Measurements on FeCl2 (CdCl2 type, R-3m) find a density of 3.16 g/cm³ (artificial material). Within r2SCAN+U+rVV10, FeCl2 in C2/m, No. 12 is found to have a theoretical density of 3.26 g/cc and an E_hull (compound itself excluded from the hull) of -264 meV/atom.
ThSnI6 in P-31c, No. 163 was studied in r2SCAN meta-GGA, where its theoretical density equals 5.09 g/cc, its E_hull (compound itself excluded from the hull) equals 28 meV/atom and its crystal binding energy relative to isolated atoms equals 3.16 eV per atom.